Calculated properties

compound & system & theory & remark & areal density of contacts from the film's Hf to the electrode's Ti [per nm²] & shortest length of contacts from the film's Hf to the electrode's Ti [Å] & mean length of contacts from the film's Hf to the electrode's Ti [Å] \\
\hline
TiN/o-Hf$_{0.5}$Zr$_{0.5}$O$_{2}$/TiN stack in short circuit ((001)-oriented Pca2_1 film, Ti-terminated (111) electrodes) & 8 cation planes thick, ordered alloy, rock-salt TiN strained to fit the film, abrupt single-domain model, polarization counted from cubic fluorite, with Al in place of the metal of the electrode's first plane at its top interface, polarized toward the top interface, at the interface that the polarization points away from & r2SCAN+rVV10 & not checked against measurements; the film became distorted at an interface & 12.6 & 2.93 & 3.39 \\